Computed values

crystal	space group	theory	Debye temperature from elastic wave velocities [K]
Ca₂LaTaSe₆	R3̄	GAM	230.8
ordered PbCdS₁.₅Se₀.₅	R3̄m	DFT-PBEsol	231.6
ordered CaLaAgSe₀.₅S₂.₅	Cm	DFT-PBEsol	262.3
InGaAlP3	Imm2	PET-OMAD-S+D3(BJ) (machine-learned potential)	364.0
Mg2Zn5S7	R3m	DFT-PBEsol	340.5
Be₃Zn₃S₄Te₂	P3m1	DFT-PBEsol	371.8
PbSiGe₂	C2/m	DFT-PBEsol	251.5
MoNi	P4/mmm	HISS	483.7
SrCd2Br5Cl	Cm	DFT-PBEsol	110.8
La2Zn3InAl4	Amm2	DFT-PBEsol	328.4
Ta₂VCo₂Ni	C2/m	DFT-PBEsol	447.1
Sr₃AsFBr₂	P4/mmm	DFT-PBEsol	246.5